DFT results

formula & space group & case & theory & remark & density of states within about 0.4 eV of the Fermi level [states/eV per atom] \\
\hline
triclinic Nb$_3$WO$_6$ & P1 & neutral interstitial hydrogen, 30-atom host supercell & DFT-PBEsol & doubtful: it relaxed to a cell whose proportions differ from the given one's by over 8% & 0.456 \\
orthorhombic NbRhSi & Pnma & cobalt atom occupying a rhodium lattice site, 1 of 8 replaced & DFT-PBEsol & - & 0.441 \\
YSc2Al & P4/mmm & - & DFT-PBEsol & - & 1.185 \\
hexagonal Y$_8$Ru & P$\bar{6}$2m & neutral vacant yttrium site (13-fold site), 27-atom host supercell & r2SCAN+D3(BJ)-ATM+SOC & - & 1.271 \\